Calculated properties

| Compound | Symmetry | Case | Method | Remark | Result |
|---|---|---|---|---|---|
| rhombohedral Bi2Te3 | - | Te on the Bi site (Te_Bi) | r2SCAN+rVV10 with HSE06 band edges | - | (+1/−1) level relative to the valence band maximum 0.53 eV; (+1/−1) level's depth below the conduction band minimum 0.32 eV |
| Zn2TeS | Cm | Te vacancy (V_Te), on the 2a site, fractional coordinates 0.43, 0, 0.79 | DFT-HSE06 | further charges may be stable | (+2/0) level relative to the valence band maximum 0.99 eV; (+2/0) level's depth below the conduction band minimum 1.11 eV |
| RhPSe | P213 | Br on Se's site | r2SCAN with HSE06 band edges | further charges may be stable | (+1/0) level relative to the valence band maximum 1.83 eV; (+1/0) level's depth below the conduction band minimum 0.02 eV |
| B2AsP | P-4m2 | P self-interstitial (P_i) | DD-RSH-CAM | - | (0/−1) level relative to the valence band maximum 0.92 eV; (0/−1) level's depth below the conduction band minimum 0.87 eV |
| Zn2BeO3 | Imm2 | Li dopant on a Zn site (Li_Zn) | r2SCAN with HSE06 band edges | further charges may be stable | (0/−1) level relative to the valence band maximum 0.77 eV; (0/−1) level's depth below the conduction band minimum 2.81 eV |
| MgCd2Se2S | Cmc21 | F dopant on a S site (F_S) | r2SCAN+rVV10 with HSE06 band edges | further charges may be stable | (+1/−1) level relative to the valence band maximum 1.98 eV; (+1/−1) level's depth below the conduction band minimum 0.49 eV |
| Rb2Zn2AsP | P-6m2 | Ba dopant on a Rb site (Ba_Rb) | r2SCAN+rVV10 with HSE06 band edges | - | (+1/0) level relative to the valence band maximum 1.16 eV; (+1/0) level's depth below the conduction band minimum 0.02 eV |
| Hg3ZnS4 | P-43m | Zn vacancy (V_Zn) | r2SCAN+rVV10 with HSE06 band edges | further charges may be stable | (+4/+2) level relative to the valence band maximum 0.36 eV; (+4/+2) level's depth below the conduction band minimum 0.69 eV; (0/−2) level relative to the valence band maximum 0.58 eV; (0/−2) level's depth below the conduction band minimum 0.46 eV |